Simulation summary

The oxygen vacancy in sinoite (disilicon dinitride oxide) (spin magnetic moments of 0 and 1 μB in charge states +2 and +1, respectively) was studied in hybrid DFT (HSE06) (remark: one charge is never the lowest (negative U); such values missed their lab check), where its PL FWHM (0 K, electron capture, initial charge +2) equals 0.68 eV.
Within LAK + Boltzmann transport with a constant relaxation time, triclinic Mo3Cu2Se4 (P-1, No. 2) (r²SCAN geometry, a < b < c setting) (remark: the same calculation in r2SCAN missed its lab check on Hall coefficients for a constant mean free path; the mean Hall coefficient's sign depends on the scattering that is assumed; so anisotropic that a polycrystal's value can lie far from the mean) is found to have an ordinary R_H at 295 K (low-field limit, directional average, negative if electron-like) of -18.2 ×10⁻¹⁰ m³/C.
Within HSE06 on r2SCAN geometries, a Zn atom (bonded to 4 O; 3.11 Å from the defect) at an O vacancy holding one H (charge +1; as H on metal; the missing O was bonded to 2 Ga and 1 Zn; nearest metals Ga at 1.8 Å, Zn at 2.3 Å, Ga at 2.3 Å, Zn at 3.1 Å and Ga at 3.1 Å) in amorphous In-Ga-Zn oxide (In:Ga:Zn = 1:3:6) (remark: such values missed their lab check; a learned potential made the glass) is found to have a C_Q (e²qQ/h) of ⁶⁷Zn of -23.2 MHz.
a neutral H atom interacting with a neutral Li atom in vacuum (lowest state found, referenced to the free atoms) was studied in scalar-relativistic Hartree-Fock (remark: not checked against measurements), where its two-body interaction energy at 0.05 Å separation equals 692.5 eV, its two-body interaction energy at 0.07 Å separation equals 452.2 eV, its two-body interaction energy at 0.1 Å separation equals 277.7 eV, its two-body interaction energy at 0.125 Å separation equals 200.2 eV, its two-body interaction energy at 0.15 Å separation equals 151.2 eV and its two-body interaction energy at 0.2 Å separation equals 95.12 eV.
Mo((CH3)3CN) adsorbed on Mo(321) was studied in rev-vdW-DF2, where its shortest Mo_ads–Mo_surf distance equals 2.39 Å, its smallest bond length between N of the adsorbate and Mo of the surface equals 2.09 Å, its maximum C–C bond distance in the adsorbate equals 1.54 Å, its molybdenum–nitrogen bond length in the adsorbate equals 2.11 Å and its carbon–nitrogen bond length in the adsorbate equals 1.49 Å.
Within HSE06 on r2SCAN geometries, an O atom (neighbours Ga at 1.93 Å (which has 4 O), In at 2.07 Å (4 O), In at 2.27 Å (6 O), In at 2.51 Å (6 O); 3.47 Å from the defect) at an O vacancy (charge +1; the missing O was bonded to 3 In and 2 Zn; nearest metals In at 2.4 Å, Zn at 2.4 Å, In at 2.5 Å, Zn at 2.5 Å and In at 2.6 Å) in amorphous indium gallium zinc oxide with an atomic ratio of In:Ga:Zn = 4:1:1 (remark: not checked against measurements; a learned potential made the glass; it may ionize in a larger cell; this form is never the stable one in HSE06) is found to have an oxygen-17 isotropic hyperfine coupling (HFC) of -42.5 MHz, a principal ¹⁷O HFCC (smallest in magnitude) of -32.3 MHz, an oxygen-17 principal hyperfine parameter A of intermediate magnitude of -32.9 MHz and a largest-magnitude principal value of the ¹⁷O hyperfine tensor of -62.4 MHz.
Within r2SCAN+rVV10, a single Cu adatom on two layers of pseudomorphic Ni on Cu(111) (remark: not checked against measurements; the added element's arrangement is assumed) is found to have a surface migration energy by the hopping mechanism, easiest direction of 0.081 eV.
Within transition-state theory on rev-vdW-DF2//r2SCAN+rVV10, tetraisopropoxohafnium adsorbed on amorphous MoO3 slab with a surface OH density of 4.1 per nm², modeling the native oxide on molybdenum (A = 1.46 nm² per cell) (remark: not checked against measurements; includes a rearrangement of the surface; one patch of a glass that a learned potential made) is found to have a k_B T² d ln k_des/dT for molecular desorption at 250 °C of 1.58 eV, a log10(k_des/s⁻¹) for molecular desorption at 150 °C of 2.9, a log10(k_des/s⁻¹) for molecular desorption at 250 °C of 6.6, a log10(k_des/s⁻¹) for molecular desorption at 350 °C of 9.0 and a log10(k_des/s⁻¹) for molecular desorption at 450 °C of 10.7.